DFT results

Q: What does optB88-vdW//r2SCAN+rVV10 give for the reaction Si-H* + Mo(PhEt)2 → Si-Mo(PhEt)(PhEt·H)* (Mo(PhEt)2 = bis(ethylbenzene)molybdenum) on Si(100)-(2×1), with one H on each dimer atom (1.18 nm² cell) (remark: r2SCAN+rVV10 missed its lab check on barriers; a lower path may exist; a structure isn't fully relaxed; crowded by its periodic images; the saddle may be that of another motion)?
A: The transition-state energy (relative to the separated reactants) is 0.41 eV.

Q: What does r2SCAN+rVV10 give for an inhibitor layer of tris(dimethylamino)(methyl)silane (bound by SiMe(NMe2)3 + H* → SiC5H15N2* + C2H7N) on amorphous SiO₂ surface bearing 4.1 OH groups per nm² (1.45 nm² surface unit cell) (remark: this method missed its lab check on layers' densities and losses; one patch of a glass that a learned potential made; the slab has a lower form)?
A: The reaction energy per added molecule (from 0 to 0.7 per nm²) is -1.49 eV, the reaction energy per added molecule (from 0.7 to 1.4 per nm²) is -1.20 eV and the reaction energy per added molecule (from 1.4 to 2.1 per nm²) is -0.68 eV.

Task: estimate the RPBE//rev-vdW-DF2 result for the reaction SiBr2CH3* → CH3* + SiBr2* on Si-terminated tetragonal MoSi2(112).
Answer: activation barrier from the adsorbed reactant 1.89 eV

Task: estimate the DFT-r2SCAN result for an O atom (bonded to 1 In and 2 Ga; 3.42 Å from the defect) at an O vacancy (charge +2; the missing O was bonded to 2 In and 1 Ga; nearest metals In at 2.4 Å, In at 2.5 Å, Ga at 3.0 Å, In at 3.2 Å and Ga at 3.4 Å) in amorphous In-Ga oxide (In:Ga = 3:1) (remark: such values missed their lab check; a learned potential made the glass; the sign means little, as η is near 1).
Answer: quadrupole coupling C_Q of ¹⁷O 5.25 MHz and field-gradient asymmetry η 0.93